According to transition-state theory on HSE06-D3(BJ)//r2SCAN+rVV10, the reaction SiHCl3(g) → SiHCl2* + Cl* (dissociative adsorption; the two halves go to the two atoms of one dimer) at whichever two nearby dimer atoms give the lowest path (bare Ge and bare Ge) on clean Ge(001)-2×1 (2.56 nm² cell) (remark: r2SCAN+rVV10 missed its lab check on barriers) has a base-10 logarithm of the per-site rate (s⁻¹, per free site) of barrier crossing from the gas at 1 Torr and 300 °C of 1.8, a base-10 logarithm of the per-site rate (s⁻¹, per free site) of barrier crossing from the gas at 1 Torr and 400 °C of 1.6, a base-10 logarithm of the per-site rate (s⁻¹, per free site) of barrier crossing from the gas at 1 Torr and 500 °C of 1.6, a log10 of the surface reaction rate constant in s⁻¹, starting from the adsorbed state, at 300 °C of 8.0, a log10 of the surface reaction rate constant in s⁻¹, starting from the adsorbed state, at 400 °C of 8.5 and a log10 of the surface reaction rate constant in s⁻¹, starting from the adsorbed state, at 500 °C of 8.9.